In5AlN3P3 (P3m1) was studied in r2SCAN meta-GGA, where its V/N equals 19.4 Å³/atom.
Within GW (G0W0@HSE06), AlGa3N3P (R3m, No. 160) ((0001) biaxial strain, ε = -1%) is found to have a calculated band-gap energy of 1.25 eV.